At the HSE06 level, BiAgCuF8 (space group No. 8) (uniaxially strained by -2.25% along [100], zero transverse strain) (remark: doubtful: the k-points may have missed a band edge, or a crossing of bands) shows a theoretical band gap of 1.54 eV.
At the DD-r2SCANH level, carbon dioxide (space group No. 60) shows a theoretical band gap of 12.04 eV.